We ran PBE on the (001) surface plane of SnAg2BaS4 in I222 (12.5 Å film) and found that its conduction band minimum below the vacuum level is 4.1 eV.